{"compound": "L12 PtNi3", "method": "DFT (LDA)", "density of states within about 0.2 eV of the Fermi level [states/eV per atom]": 1.727, "spin polarisation near the Fermi level [%]": -51.82, "largest spin moment on one atom [μB]": 0.555}
{"compound": "NiZrSi2", "space_group": "Pmn21, orthorhombic", "system": "-1.5% (100) biaxial strain", "method": "DFT-PBE", "density of states within about 0.2 eV of the Fermi level [states/eV per atom]": 0.278, "energy relative to the unstrained cell [meV/atom]": 4.524, "mean in-plane stress, positive in tension [GPa]": -3.491}
{"compound": "fluorite-type ScH2", "space_group": "Fm-3m, cubic", "system": "+3% biaxial strain parallel to (001), zero out-of-plane strain", "method": "DFT-r2SCAN", "density of states within about 0.2 eV of the Fermi level [states/eV per atom]": 0.239, "mean Fermi velocity [10⁵ m/s]": 5.646, "energy relative to the unstrained cell [meV/atom]": 11.08, "mean in-plane stress, positive in tension [GPa]": 6.449}
{"compound": "AuTh", "space_group": "Cmcm, orthorhombic", "system": "+1.5% biaxial strain parallel to (001), zero out-of-plane strain", "method": "DFT-PBEsol", "density of states within about 0.2 eV of the Fermi level [states/eV per atom]": 1.098, "mean Fermi velocity [10⁵ m/s]": 3.226, "energy relative to the unstrained cell [meV/atom]": 7.450, "mean in-plane stress, positive in tension [GPa]": 3.099}
{"compound": "NbTa2PC2", "space_group": "Pm, monoclinic", "method": "DFT-r2SCAN", "density of states within about 0.2 eV of the Fermi level [states/eV per atom]": 0.521}
{"compound": "Pd2Pt2GeSi3", "space_group": "Pm, monoclinic", "system": "-4.5% (001) biaxial strain", "method": "DFT-PBEsol", "density of states within about 0.2 eV of the Fermi level [states/eV per atom]": 0.301}
{"compound": "CuPdCo", "space_group": "P3m1, trigonal", "method": "DFT-r2SCAN", "density of states within about 0.2 eV of the Fermi level [states/eV per atom]": 0.787, "mean Fermi velocity [10⁵ m/s]": 3.769, "spin polarisation near the Fermi level [%]": -59.10, "largest spin moment on one atom [μB]": 2.101}
{"compound": "Ge2C3", "space_group": "R-3m", "system": "at 3 GPa", "method": "rVV10", "density of states within about 0.2 eV of the Fermi level [states/eV per atom]": 0.166}
{"compound": "TiNbSi4", "space_group": "F222, orthorhombic", "system": "2.5 GPa", "method": "DFT-PBE", "density of states within about 0.2 eV of the Fermi level [states/eV per atom]": 0.258}
{"compound": "Pd3Pt2Fe4Mn", "space_group": "Pm, monoclinic", "method": "DFT-PBE", "density of states within about 0.2 eV of the Fermi level [states/eV per atom]": 0.710, "spin polarisation near the Fermi level [%]": -52.54, "largest spin moment on one atom [μB]": 3.681}
{"compound": "CuAl2-type NiZr2", "system": "+0.8% (001) biaxial strain", "method": "WC", "density of states within about 0.2 eV of the Fermi level [states/eV per atom]": 1.129}
{"compound": "Ge9C", "space_group": "R3m, rhombohedral", "method": "DFT-PBE", "density of states within about 0.2 eV of the Fermi level [states/eV per atom]": 0.081, "shear modulus (Hill average) [GPa]": 46.21, "Young's modulus (Hill average) [GPa]": 112.4, "elastic constant C11 [GPa]": 127.3, "elastic constant C12 [GPa]": 39.74, "elastic constant C13 [GPa]": 26.60}